[PBEsol on r2SCAN+rVV10 geometries] freestanding (100)-oriented monoclinic HfO₂ (P21/c) thin film with a thickness of 6 cation layers, each face with 1 O exchanged for NH per 27 Å² (remark: not checked against measurements): surface energy γ (mean of both faces, relative to the crystal and free NH3 and H2O at 0 K) = 2.37 J m-2, energy above the monoclinic bulk (space group P21/c), with NH₃ and H₂O referenced to the free molecules at 0 K = 671.2 meV per cation, energy of reaction of the bare film with NH₃ to release H₂O, per O replaced by NH (exothermic if negative) = 0.946 eV
[r2SCAN on r2SCAN+rVV10 geometries] polar o-phase (Pca21) Hf₀.₅Zr₀.₅O₂ (010) film with 12 layers of metal ions and vacuum on both sides, polar c axis, layer-by-layer Hf/Zr ordering, no adsorbates (remark: not checked against measurements): surface energy γ (mean of both faces) = 1.96 J m-2, ΔE vs. bulk monoclinic (P21/c) = 325.7 meV per cation, bulk energy of the parent phase with respect to monoclinic P21/c bulk = 54.6 meV per cation, absolute vacuum-level difference between the two surfaces = 0.00 eV
[one-shot HSE06 on r2SCAN+rVV10 orbitals and geometries] polar o-phase (Pca21) ZrO₂ (010) film with 4 layers of metal ions and vacuum on both sides, polar axis along c, in-plane lattice parameters relaxed, areas refer to the as-cut cell, clean surfaces (remark: not checked against measurements): surface energy γ (mean of both faces) = 1.69 J m-2, ΔE vs. bulk monoclinic (P21/c) = 770.9 meV per cation, bulk energy of the parent phase with respect to monoclinic P21/c bulk = 62.4 meV per cation